According to harmonic transition-state theory on optB88-vdW//rev-vdW-DF2, the reaction SiH2Cl2* → SiHCl2* + H* on Si-terminated C49-TiSi2(021) (axes a < c < b) (remark: the same calculation in rev-vdW-DF2 missed its lab check on barriers; no saddle was found on the path) has a log10 of the forward rate constant in s⁻¹ (200 °C) of 11.7, a log10 of the forward rate constant in s⁻¹ (300 °C) of 11.9, a log10 of the forward rate constant in s⁻¹ (400 °C) of 12.0, a log10 of the backward rate constant in s⁻¹ (300 °C, per site at unit coverages) of 4.9 and a log10 of the reaction probability per collision from the gas (300 °C) of -0.6.
At the HSE06-D3(BJ)//r2SCAN+rVV10 with a CCSD(T) cluster correction level, the etch step (*Si)GeBr3 + HF(g) → *SiH + GeBr3F(g) (HF breaking the last Ge-Si back bond) on Si(111), with one H on each top Si atom (1.15 nm² cell) (remark: not checked against measurements) shows an adsorption energy before reaction (negative if bound) of -0.20 eV, a reaction energy (from the separated reactants to the separated products) of 0.54 eV, a reaction energy (from the separated reactants to the adsorbed products, before desorption) of 0.16 eV and a desorption energy of the gaseous product of 0.38 eV.
According to r2SCAN, an In atom (bonded to 6 O; 3.58 Å from the defect) at interstitial H (charge -1; as H on metal; nearest metals In at 1.8 Å, In at 2.2 Å, Ga at 2.3 Å, In at 2.6 Å and Ga at 3.5 Å) in non-crystalline In-Ga oxide of metal composition In:Ga = 2:1 (remark: not checked against measurements; a learned potential made the glass; usually not the lowest form at this charge; without the cell's charged background, about 0.2 eV higher per unit of positive charge; with the core hole its sign may differ) has an initial-state In 1s binding-energy shift (relative to its element's mean in the defect-free film) of -0.43 eV and an initial-state In 1s binding-energy shift (relative to the same atom without the defect) of 0.15 eV.
At the HSE06 level, N at the C position paired with F at the C position (NC–FC) in 4H-SiC (in its lowest form at each charge) (remark: it may have changed its form; a charge isn't stable at this strain; not checked against measurements) shows a transition level above the valence band top at -2% biaxial strain in the (001) plane (0/-1) of 2.999 eV.
At the HSE06 level, W at an interstitial site (Wᵢ) in InP (remark: a lower state may be missing; spin-orbit coupling matters here, and is left out; less sure for a partly filled d or f shell; a charge may not be stable; this method missed its lab check) shows a transition level above valence band (+4/+3) of 0.19 eV, a transition level below conduction band (+4/+3) of 1.23 eV, a transition level above valence band (+3/+2) of 0.41 eV and a transition level below conduction band (+3/+2) of 1.01 eV.
At the PBEsol ΔSCF on r2SCAN+rVV10 geometries level, a surface Si atom (bonded to 4 O, and to S of the adsorbate; 1.5 Å below the adsorbate-free surface's top heavy atom) beside intact adsorbed MeSH on SiO₂ (amorphous, dried, strained and exposed Si, free OH: 1.4/nm²) (coverage 0.69 per nm²) (remark: its lab check passed, but had no case like this; one small patch, and a learned potential made the glass; the surface is metastable, as it has a lower form) shows a core-level Si 2p3/2 binding energy (from the vacuum level of the adsorbate-free surface, calibrated to one measured line) of 109.04 eV and a core-level Si 2p3/2 binding-energy shift (relative to the substrate's own line) of 0.47 eV.
At the r2SCAN+rVV10 level, the P21/c monoclinic phase of Hf₀.₅Zr₀.₅O₂ with Ba dopants at 3.12% of cation sites and charge-neutralizing O vacancies at 1.56% of sites (clamped to the polar phase's (111) plane at -1% biaxial strain, in its own lowest orientation, one quasi-random Zr16Hf15BaO63 cell) (remark: the monoclinic phase is strongly distorted) shows a mean Born effective charge of Ba of 2.88 e, a mean Born effective charge of Hf of 5.21 e, a mean Born effective charge of Zr of 5.28 e and a mean Born effective charge of O of -2.63 e.
According to r2SCAN+rVV10//PBE0-D3(BJ), the gas-phase reaction Al(CH3CH(CH3)O)(CH3)2 → Al(CH3)2 + CH3CH(CH3)O (remark: not checked against measurements) has a reaction enthalpy at 298 K of 467.0 kJ/mol.
According to LAK on r2SCAN geometries, an O atom (bonded to 3 Ga; 2.43 Å from the defect) at interstitial H (charge -1; as a hydroxyl; nearest metals In at 2.5 Å, Ga at 2.6 Å, Ga at 2.7 Å, In at 2.8 Å and Ga at 2.9 Å) in amorphous form of InGaZnO₄ (remark: such values missed their lab check; a learned potential made the glass; metals trap two of the electrons, and in HSE06 such forms are almost never as stable as charge +1) has a quadrupole coupling C_Q of ¹⁷O of 4.50 MHz.
At the one-shot HSE06 on r2SCAN+rVV10 orbitals and geometries level, a freestanding HfO₂ membrane with (100) faces and 2 cation layers, derived from the polar oIII polymorph (Pca2_1) (polar axis c, with 2 H2O taken up on each face per 25 Å² cell) (remark: not checked against measurements; sensitive to the arrangement of H; the k-mesh can miss a band edge) shows an ionisation energy (mean of both faces) of 7.12 eV, an electron affinity (mean of both faces) of 0.85 eV and a calculated band gap (counting any surface states) of 6.27 eV.
At the B3LYP-D4/C-PCM level, the second transition state in the aqueous cleavage of the Si-Si bond of SiH2(OH)-SiH2CH3 (a cluster model of carbon-doped silicon) by F⁻ (3 further explicit waters, etchant at 1 mol/L, associative path; at this point: Si-Si breaks) shows a Si-Si distance (bond to the leaving group) of 3.213 Å and a magnitude of the imaginary frequency of 66 cm-1.
According to r2SCAN-D4//ωB97X-D3(BJ), the gas-phase dissociation GeMe2(NMe2) → GeMe2 + NMe2 (remark: not checked against measurements; a structure keeps a stray imaginary mode) has a bond dissociation energy at 0 K of 2.04 eV.
According to r2SCAN+rVV10, Li-Zr co-doped wurtzite GaN with 4.17% Li and 8.33% Zr on the cation sites (stress-free, one quasi-random Ga42Zr4Li2N48 cell, uniform polarization reversal through the layered hexagonal structure) (remark: not checked against measurements) has a switching barrier of 364.3 meV per formula unit, an energy of the reversed state relative to the start, with the dopants left in place of -0.3 meV per formula unit and a spontaneous polarization (half the charge switched along c) of 128.8 μC/cm².
According to scalar-relativistic ωB97M-V, the Mn + Fe system (two neutral atoms in free space) (lowest electronic state found, head-on collision, by centre-of-mass energy) (remark: not checked against measurements) has a distance of closest approach (at 1 eV) of 2.021 Å, a distance of closest approach (at 3 eV) of 1.736 Å, a distance of closest approach (at 10 eV) of 1.331 Å, a distance of closest approach (at 30 eV) of 1.113 Å, a distance of closest approach (at 100 eV) of 0.895 Å and a distance of closest approach (at 300 eV) of 0.697 Å.
According to r2SCAN ΔSCF on r2SCAN+rVV10 geometries, a surface Mo atom (bonded to H, 2 O and 10 Mo; 1.1 Å below the adsorbate-free surface's top heavy atom) beside adsorbed atomic H on Mo(110) with one threefold-site O atom per two top-layer Mo atoms (2×1 periodicity) (coverage 0.89 per nm²) has a core-level Mo 3d5/2 binding energy (from the Fermi level, calibrated to one measured line) of 228.32 eV, a core-level Mo 3d5/2 binding-energy shift (relative to the substrate's own line) of 0.43 eV, an initial-state part of the Mo 3d5/2 shift (relative to the substrate's own line) of 0.53 eV and a final-state (screening) part of the Mo 3d5/2 shift (relative to the substrate's own line) of -0.10 eV.
According to r2SCAN, an O atom (bonded to 1 In, 1 Ga and 1 Zn; to 2 In, 1 Ga and 1 Zn without the defect; 2.73 Å from the defect) at an O vacancy holding one H (charge +1; as H on metal; the missing O was bonded to 2 In and 1 Ga; nearest metals In at 2.1 Å, In at 2.4 Å, Zn at 2.6 Å, Ga at 2.7 Å and Zn at 3.1 Å) in amorphous In-Ga-Zn oxide (In:Ga:Zn = 2:1:1) (remark: such values missed their lab check; a learned potential made the glass) has a quadrupole coupling C_Q of ¹⁷O of -3.84 MHz and a field-gradient asymmetry η of 0.76.
At the r2SCAN level, Si on Co's site paired with one Co vacancy in CoSi in P213 (remark: this method missed its lab check on diffusion in compounds) shows a migration barrier of 3.39 eV and an activation energy of diffusion, formation plus migration (stoichiometric crystal at 300 °C) of 8.28 eV.
According to RPBE ΔSCF on r2SCAN+rVV10 geometries, an F atom (bonded to Si, and to Ru of the surface) of intact adsorbed SiF4 on bare, unpassivated (110) RuAl (coverage 1.00 per nm²) (remark: its lab check passed, but had no case like this; partly dissociated, with a bond stretched by over 18%; at best metastable, as a reacted form is lower) has a core-level F 1s binding energy (from the Fermi level, calibrated to one measured line) of 685.26 eV.
According to r2SCAN, polar orthorhombic (Pca21) ZrO2 with Sc on 6.25% of the cation sites and compensating vacancies on 1.56% of the O sites ((111) film at -3% biaxial strain, one quasi-random Zr30Sc2O63 cell, uniform polarization reversal with the polar and spacer layers swapping roles) (remark: not checked against measurements) has a switching barrier of 31.4 meV per formula unit, an energy of the reversed state relative to the start, with the dopants left in place of 20.2 meV per formula unit and a spontaneous polarization (half the charge switched along c) of 54.2 μC/cm².
At the PBE0-D3(BJ)/SMD//B3LYP-D4 with no outer waters level, the formation of [Si(C₂H₂O₃)(OH)₃]⁻ and H₂O from [SiO(OH)₃]⁻ and C₂H₄O₃ in aqueous media (ligand, in any protonation state: glycolate) (remark: not checked against measurements, and ωB97M-V/SMD's mean absolute error on binding constants is 8.1 log units) shows a log10 of the equilibrium constant at 25 °C of 9.6.
At the rev-vdW-DF2//r2SCAN+rVV10 level, the reaction O-H* + Ru(EtCp)(NC4H4) → O-Ru(NC4H4)* + EtCpH (Ru(EtCp)(NC4H4) = (ethylcyclopentadienyl)(pyrrolyl)ruthenium) on amorphous TiO₂ film surface with an areal OH density of 4.1/nm² (1.46 nm² cell) (remark: r2SCAN+rVV10 missed its lab check on barriers; one patch of a glass that a learned potential made; the saddle may be that of another motion) shows an activation barrier (from the adsorbed state) of 1.86 eV and a transition-state energy (relative to the separated reactants) of 0.32 eV.
According to r2SCAN, F at the Mo(110)/β-Si₃N₄(0001) coincidence interface (one solute atom per 1.05 nm², matched at 15:2 surface cells, rotated by 19.5°, Si3N4 strained by 3.6% and 1.5%) (remark: not checked against measurements; an idealized interface, with no sites tried inside the Si3N4; a lower, rearranged form isn't counted; the fracture surfaces are metastable) has a free-surface segregation energy from a substitutional site in bulk Mo (negative if bound) (solute on the Mo fracture surface) of -5.30 eV.
According to scalar-relativistic Hartree-Fock, the W + Au system (two neutral atoms in free space) (lowest electronic state found, relative to the separate atoms) (remark: not checked against measurements) has an interaction energy (0.45 Å apart) of 7698.6 eV, an interaction energy (0.5 Å apart) of 5394.9 eV, an interaction energy (0.6 Å apart) of 2742.0 eV, an interaction energy (0.7 Å apart) of 1509.9 eV, an interaction energy (0.8 Å apart) of 868.9 eV and an interaction energy (0.9 Å apart) of 515.9 eV.
According to RPBE//r2SCAN+rVV10, a neutral Sb atom on Si's site in bare Si(001)-(2×1) surface, biaxial strain +1.5% (2.44 nm² cell) (remark: r2SCAN+rVV10 missed its lab check) has a segregation energy from the ninth atomic layer to the sixth atomic layer (negative if favourable) of -0.12 eV.